First-principles data

C18H48Ge4Si (R3, #146)
functional: hybrid DFT (HSE06)
calculated minimum direct band gap: 5.75 eV
calculated Eg^SOC: 5.64 eV

KGdMo2O8 (P-1)
functional: hybrid DFT (HSE06)
calculated minimum direct band gap: 4.92 eV

Ba2Sb2O5 (P21/c)
functional: hybrid DFT (HSE06)
calculated minimum direct band gap: 2.73 eV
calculated Eg^SOC: 2.73 eV
calculated minimum direct band gap with spin-orbit coupling: 2.73 eV

KFePdO4 (P2/m)
functional: hybrid DFT (HSE06)
calculated minimum direct band gap: 2.69 eV

ZnScInTe3 (P21/m)
functional: hybrid DFT (HSE06)
calculated minimum direct band gap: 1.35 eV
calculated Eg^SOC: 0.76 eV
calculated minimum direct band gap with spin-orbit coupling: 1.27 eV

CeBr2Cl (P21/m)
functional: hybrid DFT (HSE06)
calculated minimum direct band gap: 4.45 eV

tetragonal SmVO4 (I41/amd, #141)
functional: hybrid DFT (HSE06)
remark: 4f levels left out
calculated minimum direct band gap: 4.51 eV

CaFeSbO5 (C2/c, #15)
functional: hybrid DFT (HSE06)
calculated minimum direct band gap: 4.02 eV
calculated Eg^SOC: 4.02 eV

RbMn(PO4)2 (P-1)
functional: hybrid DFT (HSE06)
calculated minimum direct band gap: 0.69 eV

Rb5UTe5 (C2/m, #12)
functional: hybrid DFT (HSE06)
calculated minimum direct band gap: 1.08 eV

parahilgardite (Ca2B5O9Cl·H2O)
functional: hybrid DFT (HSE06)
calculated minimum direct band gap: 7.15 eV
calculated Eg^SOC: 7.06 eV

KCmSiS4 (P21)
functional: hybrid DFT (HSE06)
calculated minimum direct band gap: 3.87 eV
calculated Eg^SOC: 3.55 eV